Nb3Te in Pm-3n, (100) surface; r2SCAN+rVV10; surface energy per unit area 2.2 J/m2